Compound & Space group & System & Method & Result \\
\hline
Mg2Ga(0001) surface & P6_3/mmc, hexagonal & 21.6 Å thick layer & r2SCAN & electronic density of states near the Fermi level (within about 0.2 eV) 0.340 states/eV per atom \\
LaSc5Zn4 & - & (101)-oriented slab, ≈10-Å-thick layer, indices in the ordered crystal's lattice basis & HSE06 & electronic density of states near the Fermi level (within about 0.2 eV) 0.726 states/eV per atom \\
Fe2PdAl2B2(100) surface & Cmmm, orthorhombic & 5.8 Å thick layer & r2SCAN & electronic density of states near the Fermi level (within about 0.2 eV) 0.440 states/eV per atom; spin polarization ratio near the Fermi energy -28.81 %; largest local magnetic moment (spin contribution) 2.192 μ_B \\
YScGa(100) surface & P4/nmm, tetragonal & 10.6 Å thick layer & HSEsol & electronic density of states near the Fermi level (within about 0.2 eV) 0.984 states/eV per atom \\